Simulation summary

[PBEsol] Zr4Zn6Al3Sn3 (Fmmm, #69): cell volume per atom = 17.5 Å³/atom
[r2SCAN+rVV10] In3Al2NP4 (Cm, #8), (010) surface, 3.9 Å film: theoretical band gap = 2.44 eV
[r2SCAN+SOC] CdInAsS (R3m, #160), (11-20) surface, 10.6 Å film: valence band maximum below the vacuum level = 5.52 eV
[PBEsol] Y5Hf3N8 (R-3m, #166), neutral nitrogen vacancy (next to 3 Hf and 3 Y), 32-atom cell: density of states within about 0.4 eV of the Fermi energy = 0.226 states/eV per atom
[r²SCAN] CaGeO3 perovskite (Pnma, #62), (100) surface, 8.0 Å film: theoretical band gap = 2.46 eV
[mBEEF] ordered Hf0.75Zr0.25Se1.75Te0.25 (P3m1, #156), neutral selenium vacancy (site 5 of 7), 36-atom cell, from the pure elements (remark: doubtful: it includes the strain energy of another functional's geometry): E_f = 3.39 eV
[PBEsol] TaNbMoP3 (P3m1, #156), hafnium substitutional on tantalum, 1 in 4: substitutional energy = -0.45 eV
[r²SCAN] Zr5Mo (P4/mmm, #123), (110) surface, 7.0 Å film: γ_surf = 1.62 J m-2
[HSE06] chalcopyrite AgInS2, tantalum substitutional on silver, 1 in 10 (remark: doubtful: the moment doesn't fit the electron count, so bands are partly filled on this k-mesh): theoretical largest spacing between adjacent energy levels near the Fermi level = 1.262 eV, theoretical energy gap between occupied and unoccupied states = 0.000 eV, net μ_spin per cell = 0.501 Bohr magnetons, largest atomic spin magnetic moment = 0.593 Bohr magnetons [experimental value: undoped AgInS2 (chalcopyrite, I-42d): band gap = 1.9 eV]
[HSE06] K2SrCr2O8 (R-3m, #166), neutral oxygen vacancy (2-fold site), 52-atom cell, from the pure elements (remark: doubtful: it includes the strain energy of another functional's geometry): E_f = 3.19 eV
[HSE06] Mn2FeB2 (P4/mbm), (101) surface, 7.7 Å film (remark: doubtful): workfunction = 4.21 eV
[r²SCAN] CsLaS2 (R-3m, #166), phosphorus substitutional on sulfur, 1 in 14: net μ_spin per cell = 0.998 Bohr magnetons, largest atomic spin magnetic moment = 0.320 Bohr magnetons
[r²SCAN] Hf2TiPd4As4 (P1), Lu substituting for Hf (15-fold site), 1 in 6: substitutional energy = -0.58 eV
[PBEsol] Mg2ScBiO6 (R3, #146), tin substitutional on scandium, 1 in 7: substitutional energy = 4.67 eV
[r²SCAN] ordered Cd0.5Hg0.5Te (I-42d, #122), (110) surface, 11.5 Å film: electron affinity = 4.15 eV
[SevenNet-0 (machine-learned potential)] ordered Ge0.6Si0.4 (I-4m2, #119), neutral silicon vacancy (site 1 of 2), 30-atom cell, Ge-rich: E_f = 1.29 eV
[PET-OMat-S (machine-learned potential)] MnRuIr4 (P2/m, #10): heat of formation = -0.07 eV per atom
[r2SCAN+SOC] Ta5WRu4 (P4/mmm), (101) surface, 9.4 Å film: density of states within about 0.2 eV of the Fermi energy = 0.665 states/eV per atom
[r²SCAN] ordered Sc0.5In0.5N (Pmc21, #26), neutral scandium self-interstitial, 32-atom cell: maximum host-atom displacement Δr_max = 1.536 Å
[HISS] Nb2CSe2, phosphorus substitutional on carbon in a sheet, 1 in 9 (remark: doubtful: the cells may differ in a second way, such as a distortion that only some of them made, so their differences needn't come from the stated change): workfunction = 5.13 eV
[LDA] GeBi4Te7 (P-3m1), Ir substituting for Bi (site 2 of 2), 1 in 12 (remark: doubtful: it includes the strain energy of another functional's geometry): substitutional energy = 0.86 eV
[PBE0] Ga2Te3 (I41md, #109): theoretical largest spacing between adjacent energy levels near the Fermi level = 2.414 eV, theoretical energy gap between occupied and unoccupied states = 2.414 eV [experimental value: Ga2Te3 (sphalerite type, F-43m): band gap = 1.1 eV]
[HSE06] Ba4SrGaAl5 (P-6m2), neutral Al vacancy (6-fold site), 33-atom cell: density of states within about 0.4 eV of the Fermi energy = 0.564 states/eV per atom
[v2-sregTM] InGaAlP3 (Cc), (010) surface, 5.9 Å film: electron affinity = 4.63 eV